* InAlPAs [No. 25], -1.5% biaxial strain parallel to (001): PBE energy relative to the unstrained cell 3.641 meV/atom, mean in-plane stress, positive in tension -1.513 GPa
* MgZnO2 [Cm], -1.2% uniaxial strain along [010]: SevenNet-0 (machine-learned potential) energy relative to the unstrained cell 0.665 meV/atom, uniaxial stress, positive in tension -1.450 GPa
* w-boron nitride, uniaxial strain ε = +3% along [11-20]: r2SCAN+D4 energy relative to the unstrained cell 14.88 meV/atom, uniaxial stress, positive in tension 26.35 GPa
* CuCo2O2S2 [No. 74], uniaxial strain ε = +0.5% along [001]: SevenNet-0 (machine-learned potential) (remark: doubtful: it relaxed to a cell whose proportions differ from the given one's by over 8%) energy relative to the unstrained cell 0.112 meV/atom, uniaxial stress, positive in tension 0.604 GPa